Computed values

Cs2RbAgBr5 in Cmc21 was studied in r2SCAN+rVV10, where its partial DOS of Ag 4d states at EF per eV and Ag atom equals 0.28 and its partial DOS of Br 4p states at EF per eV and Br atom equals 0.38.
Within r²SCAN, hexagonal ordered ZrSb0.5P0.5 in P63/mmc, no. 194 is found to have a partial DOS of Zr 4d states at EF per eV and Zr atom of 0.44, a partial DOS of Sb 5s states at EF per eV and Sb atom of 0.006, a partial DOS of Sb 5p states at EF per eV and Sb atom of 0.041 and a partial DOS of P 3p states at EF per eV and P atom of 0.023.
Within r²SCAN, tetragonal Mg2 Ni1 in I4/mcm, no. 140 is found to have a partial DOS of Ni 3d states at EF per eV and Ni atom of 0.31.
Within r²SCAN, orthorhombic Dy2 Tl1 in Pmmn, no. 59 is found to have a partial DOS of Dy 5d states at EF per eV and Dy atom of 0.57, a partial DOS of Tl 6s states at EF per eV and Tl atom of 0.007 and a partial DOS of Tl 6p states at EF per eV and Tl atom of 0.18.
orthorhombic C4 Mg1 Y3 in Immm, no. 71 was studied in r²SCAN, where its partial DOS of Y 4d states at EF per eV and Y atom equals 0.35 and its partial DOS of C 2p states at EF per eV and C atom equals 0.28.
tetragonal Au1 Ta5 W4 in P4/mmm, no. 123 was studied in r²SCAN, where its partial DOS of Ta 5d states at EF per eV and Ta atom equals 0.83, its partial DOS of W 5d states at EF per eV and W atom equals 0.68 and its partial DOS of Au 5d states at EF per eV and Au atom equals 0.38.
Within r²SCAN, orthorhombic Al1 Co3 Y3 in Cmcm, no. 63 is found to have a partial DOS of Y 4d states at EF per eV and Y atom of 0.46, a partial DOS of Co 3d states at EF per eV and Co atom of 0.41 and a partial DOS of Al 3p states at EF per eV and Al atom of 0.52.
Within r²SCAN, monoclinic In5 Pt2 Ti4 in P2/m, no. 10 is found to have a partial DOS of Ti 3d states at EF per eV and Ti atom of 0.62, a partial DOS of Pt 5d states at EF per eV and Pt atom of 0.21, a partial DOS of In 5s states at EF per eV and In atom of 0.024 and a partial DOS of In 5p states at EF per eV and In atom of 0.11.
trigonal Pb7 Tl2 in P-31m, no. 162 was studied in r²SCAN, where its partial DOS of Tl 6s states at EF per eV and Tl atom equals 0.087, its partial DOS of Tl 6p states at EF per eV and Tl atom equals 0.29, its partial DOS of Pb 6s states at EF per eV and Pb atom equals 0.050 and its partial DOS of Pb 6p states at EF per eV and Pb atom equals 0.41.
orthorhombic O6 Pd3 Sr1 in Cmmm, no. 65 was studied in r²SCAN, where its partial DOS of Sr 4d states at EF per eV and Sr atom equals 0.006, its partial DOS of Pd 4d states at EF per eV and Pd atom equals 0.11 and its partial DOS of O 2p states at EF per eV and O atom equals 0.058.
orthorhombic As3 Fe5 Sr1 in Cmcm, no. 63 was studied in r²SCAN, where its partial DOS of Sr 4d states at EF per eV and Sr atom equals 0.23, its partial DOS of Fe 3d states at EF per eV and Fe atom equals 0.36, its partial DOS of As 4s states at EF per eV and As atom equals 0.010 and its partial DOS of As 4p states at EF per eV and As atom equals 0.12.
Within r²SCAN, orthorhombic Si1 Ta2 in Pnma, no. 62 is found to have a partial DOS of Ta 5d states at EF per eV and Ta atom of 0.40 and a partial DOS of Si 3p states at EF per eV and Si atom of 0.059.